Q: What does DFT-r2SCAN give for Zr3Ru2 (P4/mmm)?
A: The elastic shear modulus is 75.6 GPa, the E is 195 GPa, the ν is 0.29, the crystallographic density D_x is 8.58 g/cc, the bulk modulus B is 157 GPa and the Ranganathan–Ostoja-Starzewski anisotropy index is 0.30.

Q: What does DFT-r2SCAN give for Ca3Pd2Ag (P4/mmm)?
A: The elastic shear modulus is 24.4 GPa, the E is 63.4 GPa, the ν is 0.30, the crystallographic density D_x is 5.38 g/cc, the bulk modulus B is 52.7 GPa and the Ranganathan–Ostoja-Starzewski anisotropy index is 0.01.

Q: What does DFT-r2SCAN give for SrAg2F6 (P21/m)?
A: The elastic shear modulus is 22.4 GPa, the E is 57.4 GPa, the ν is 0.28, the crystallographic density D_x is 5.19 g/cc, the bulk modulus B is 42.9 GPa and the Ranganathan–Ostoja-Starzewski anisotropy index is 0.30.

Q: What does DFT-r2SCAN give for Ti6PtSb2 (P-62m)?
A: The elastic shear modulus is 64.3 GPa, the E is 166 GPa, the ν is 0.29, the crystallographic density D_x is 7.41 g/cc, the bulk modulus B is 132 GPa and the Ranganathan–Ostoja-Starzewski anisotropy index is 0.22.

Q: What does DFT-r2SCAN give for Sr2PdPt (P21/m)?
A: The elastic shear modulus is 23.3 GPa, the E is 60.2 GPa, the ν is 0.30, the crystallographic density D_x is 7.42 g/cc, the bulk modulus B is 48.8 GPa and the Ranganathan–Ostoja-Starzewski anisotropy index is 0.24.

Q: What does DFT-r2SCAN give for Ba2Ir2ZnSn3 (Cm)?
A: The elastic shear modulus is 26.6 GPa, the E is 69.7 GPa, the ν is 0.31, the crystallographic density D_x is 8.63 g/cc, the bulk modulus B is 58.0 GPa and the Ranganathan–Ostoja-Starzewski anisotropy index is 1.1.

Q: What does DFT-r2SCAN give for Ba6IrAg2 (P21/c)?
A: The elastic shear modulus is 5.9 GPa, the E is 15.6 GPa, the ν is 0.32, the crystallographic density D_x is 5.04 g/cc, the bulk modulus B is 13.8 GPa and the Ranganathan–Ostoja-Starzewski anisotropy index is 1.0.

Q: What does DFT-r2SCAN give for ZnBeS2 (P3m1)?
A: The elastic shear modulus is 46.4 GPa, the E is 118 GPa, the ν is 0.27, the crystallographic density D_x is 3.38 g/cc, the bulk modulus B is 84.9 GPa and the Ranganathan–Ostoja-Starzewski anisotropy index is 0.26.

Task: estimate the DFT-r2SCAN result for CrTa4S8 (P63/mmc).
Answer: elastic shear modulus 69.2 GPa, E 164 GPa, ν 0.18, crystallographic density D_x 7.37 g/cc, bulk modulus B 81.3 GPa and Ranganathan–Ostoja-Starzewski anisotropy index 0.39

Q: What does DFT-r2SCAN give for MgV3Ru4 (P4/mmm)?
A: The elastic shear modulus is 111 GPa, the E is 280 GPa, the ν is 0.26, the crystallographic density D_x is 8.77 g/cc, the bulk modulus B is 196 GPa and the Ranganathan–Ostoja-Starzewski anisotropy index is 0.04.

Task: estimate the DFT-r2SCAN result for Ca2Mg3Rh (R-3m).
Answer: elastic shear modulus 24.6 GPa, E 62.5 GPa, ν 0.27, crystallographic density D_x 2.98 g/cc, bulk modulus B 45.9 GPa and Ranganathan–Ostoja-Starzewski anisotropy index 0.31

Q: What does r2SCAN+rVV10 give for C14H9CuNO5 (P21)?
A: The elastic shear modulus is 7.1 GPa, the E is 19.1 GPa, the ν is 0.35, the crystallographic density D_x is 1.97 g/cc, the bulk modulus B is 18.2 GPa and the Ranganathan–Ostoja-Starzewski anisotropy index is 6.3.

Q: What does r2SCAN+rVV10 give for CuC10N2H6I4Br2 (P-1)?
A: The elastic shear modulus is 5.6 GPa, the E is 14.6 GPa, the ν is 0.30, the crystallographic density D_x is 3.36 g/cc, the bulk modulus B is 11.1 GPa and the Ranganathan–Ostoja-Starzewski anisotropy index is 4.4.

Q: What does r2SCAN+rVV10 give for Ba(O2)F3 (P-1)?
A: The elastic shear modulus is 8.6 GPa, the E is 22.3 GPa, the ν is 0.30, the crystallographic density D_x is 3.76 g/cc, the bulk modulus B is 12.7 GPa and the Ranganathan–Ostoja-Starzewski anisotropy index is 7.7.

Q: What does DFT-r2SCAN give for La4O3N2 (C2/m)?
A: The elastic shear modulus is 37.6 GPa, the E is 99.2 GPa, the ν is 0.32, the crystallographic density D_x is 6.02 g/cc, the bulk modulus B is 91.9 GPa and the Ranganathan–Ostoja-Starzewski anisotropy index is 0.95.

Q: What does DFT-r2SCAN give for double perovskite Sr2CaWO6 (P21/c)?
A: The elastic shear modulus is 65.1 GPa, the E is 167 GPa, the ν is 0.28, the crystallographic density D_x is 5.93 g/cc, the bulk modulus B is 127 GPa and the Ranganathan–Ostoja-Starzewski anisotropy index is 0.19.